{"formula": "MgHg3Zn2S6", "sg": "P3m1", "case": "on the lattice of CdHg3Zn2S6", "xc": "GLLB-SC", "calculated direct gap Eg,dir [eV]": 1.099}
{"formula": "TaMo", "sg": "Cmmm", "xc": "PET-MAD-S 1.6 (machine-learned potential)", "lowest optical phonon frequency at Γ (imaginary shown as negative) [cm-1]": 142.8}